bare Cu(111) slab, reaction [C4H9S]* + AlMe3 → Me* + [C4H9S]AlMe2 (AlMe3 = trimethylaluminium) at a full inhibitor layer of butanethiol (bound by BuSH → C4H9S* + ½ H2; 6.1 per nm²), at a gas pressure of 10 Pa, in a 1.48 nm² simulation cell
functional: transition-state theory on optB88-vdW//r2SCAN+rVV10
remark: not checked against measurements; a higher saddle may lie on the way; from a constrained structure, not a true saddle; with estimated vibrations
log10 of the net turnover frequency in s⁻¹ at 150 °C, neglecting competing reactions: -28.9
log10 of the net turnover frequency in s⁻¹ at 250 °C, neglecting competing reactions: -23.5
log10 of the net turnover frequency in s⁻¹ at 350 °C, neglecting competing reactions: -19.7

reaction RhCp(CO)2* + H* → Rh(CO)2* + CpH* on Al/Rh-terminated RhAl(110)
functional: RPBE//rev-vdW-DF2
remark: this method puts whole depositions too far uphill
energy of reaction with all species adsorbed separately: -0.27 eV

amorphous In-Zn oxide (In:Zn = 1:5), O atom (bonded to 1 In and 3 Zn at 1.97 to 2.17 Å), defect-free, quenched sample 1
functional: HSE06 on r2SCAN geometries
remark: such values missed their lab check; a learned potential made the glass
nuclear quadrupole coupling constant C_Q of ¹⁷O: -1.89 MHz

bare NiSi(010), in the setting Pnma, whose b is the shortest axis versus amorphous SiO2 with 4.1 OH per nm², initial uptake of MoCl5 after the inhibitor aniline (100 Pa; a full layer wherever it stays), precursor partial pressure 10 Pa
functional: transition-state theory on rev-vdW-DF2//r2SCAN+rVV10 (no better than guessing on published processes)
remark: this method missed its lab check on sticking probabilities; first steps on ideal surfaces, not a film's selectivity; one patch of a glass that a learned potential made; the limits are for a further step that takes 1 s or no time; the slab has a lower form; this approach missed its lab check on selectivity; uptake on NiSi(010) is rough; uptake on SiO2 may be too low
log₁₀ of uptake rate on NiSi(010) over SiO2 (lower limit, 400 °C): 0.3
log₁₀ of uptake rate on NiSi(010) over SiO2 (lower limit, 550 °C): -2.2
upper limit of the common logarithm of the ratio of the uptake rate on the (010) surface of NiSi to that on SiO2 at 400 °C: 2.5
upper limit of the common logarithm of the ratio of the uptake rate on the (010) surface of NiSi to that on SiO2 at 550 °C: 2.8

amorphous In-Ga-Zn oxide (In:Ga:Zn = 5:1:3), In atom (bonded to 6 O; 2.61 Å from the defect) at interstitial H (charge +1; as a hydroxyl; nearest metals In at 2.6 Å, Zn at 2.6 Å, In at 2.6 Å, In at 2.6 Å and In at 2.7 Å)
functional: HSE06 on r2SCAN geometries
remark: such values missed their lab check, which had only other elements; a learned potential made the glass
indium-115 quadrupolar coupling C_Q: -210 MHz

uncovered GaAs (110) crystal face, etch step HCl(g) → Cl (on 1 Ga) + H (on 1 As) (HCl splitting its H-Cl bond, starting over Ga and As), supercell cross-section 1.35 nm²
functional: r2SCAN+rVV10
scissile Cl–H bond length in the transition structure: 1.65 Å
lower bound for the imaginary wavenumber at the transition state: 746 cm⁻¹

tetragonal SrAu2Ge2 (I4/mmm), r2SCAN-optimized geometry
functional: r2SCAN
areal ballistic conductance for transport normal to the (001) plane: 0.618 ×10¹⁵ S/m²
areal ballistic conductance for transport normal to the (100) plane: 0.477 ×10¹⁵ S/m²
areal ballistic conductance for transport normal to the (110) plane: 0.459 ×10¹⁵ S/m²
areal ballistic conductance for transport normal to the (101) plane: 0.497 ×10¹⁵ S/m²
areal ballistic conductance for transport normal to the (111) plane: 0.477 ×10¹⁵ S/m²

cleavage of the Ta–O bond by H2SO4 in water for the TaO(OH)2-OTaO(OH)2 cluster model of Ta2O5, 3 more waters included explicitly, 1 mol dm⁻³ etchant with its components already associated, metal first takes up the new ligand
functional: ωB97M-V/SMD//B3LYP-D4
remark: this method missed its lab check; includes the metal's uptake of water; the metal may hold too few waters; forms with a further bridge, which can be much lower, were left out
electronic energy of the reactant complex relative to the isolated reactants: -174.6 kJ mol⁻¹
electronic energy of the first transition structure (Ta–O formation accompanied by H transfer) measured from the reactants at infinite separation: -165.7 kJ mol⁻¹
relative electronic energy of IM1 with the bond uncleaved and a new non-water group on the metal center (separated reactants as zero): -215.9 kJ mol⁻¹
electronic energy of the second saddle point (H transfer) relative to the separated-reactant asymptote: -169.9 kJ mol⁻¹
ΔE_el of INT2 vs. separated reactants (scissile bond intact, new non-aqua ligand on the metal): -190.1 kJ mol⁻¹
electronic energy change from the separated reactants to transition state 3 (hydrogen transfer): -161.1 kJ mol⁻¹

gas-phase ion-pair formation e⁻ + MoOCl(OMe) → MoOCl⁻ + OCH3⁺ (rearranged) + e⁻
functional: ωB97M-V//ωB97X-D3(BJ)
remark: not checked against measurements; a ground state's spin is unsure
thermochemical threshold E_th(0 K): 9.71 eV

interstitial C defect in the near-interface region of a SiO2/4H-SiC(11-20) stack, 0.9 Å into the amorphous SiO2 from interface 1, bonded to 1 C + 1 O at charge +2, bonded to 1 O at charge -2, Fermi level at the VBM of 4H-SiC, against graphite
functional: HISS
remark: one site in one model; includes a wider rearrangement of the stack; the defect moves or rebonds away from this site; not converged with the cell's size; its depth differs with its charge; not checked against measurements
E^f (q = -1): 5.40 eV
E^f (q = -2): 8.43 eV

single gas-phase pair of neutral Al and Ba atoms, energetically lowest electronic state obtained
functional: scalar-relativistic r2SCAN
HOMO energy at 0.6 Å: -3.61 eV
HOMO energy at 0.7 Å: -3.67 eV
HOMO energy at 0.8 Å: -3.39 eV
HOMO energy at 0.9 Å: -3.40 eV
HOMO energy at 1 Å: -3.23 eV
HOMO energy at 1.1 Å: -3.89 eV

aluminium arsenide (AlAs), Co_Al defect, best-case growth conditions for incorporation, μ_Co = -0.17 eV and μ_Al = -0.91 eV with the elemental standard states as zero
functional: r2SCAN with HSE06 band edges
remark: the defect may not keep this charge in a larger cell; not checked against measurements
defect formation energy at the valence band maximum (q = +1): 1.67 eV

polar o-ZrO2 with 6.25% of the cations replaced by Sc and 1.56% of the O sites left vacant as compensation, Zr30Sc2O63 SQS supercell, one configuration, matched to the polar phase's (001) plane at -3% biaxial strain, own lowest-energy orientation
functional: r2SCAN+rVV10
V per cation: 33.33 Å3
average in-plane stress (positive = tensile, negative = compressive): -5.4 GPa

monoclinic ordered Ga0.125Al0.875N (Cm), B_Ga defect, ordered alloy
functional: HSE06
d_NN(B–N) at q = 0: 1.66 Å
B off-site displacement, q = 0: 0.02 Å

NbI5* + Si* -> NbI4* + SiI* step on the Si-terminated NbSi2(10-12) slab
functional: rev-vdW-DF2
remark: this method puts whole depositions too far uphill; the surface itself rearranges; a pose with a barely broken bond is lower
energy of reaction with all species adsorbed separately: -1.19 eV

a parallel bilayer of MoSe2 sliding from AbA BcB to AbA CaC stacking, at +4% biaxial strain, sites lettered from the bottom, anions in capitals
functional: optB86b-vdW
remark: not checked against measurements
strained lattice constant a (fixed at the isolated layer's value at this strain): 3.423 Å
change in electrostatic potential difference across the slab (vacuum above minus vacuum below): 132.5 mV
magnitude of ΔP_2D/2 on switching (out-of-plane dipole per unit area): 0.587 pC/m
monolayer 2D elastic constant C11: 86.3 N/m
monolayer 2D elastic constant C12: 19.9 N/m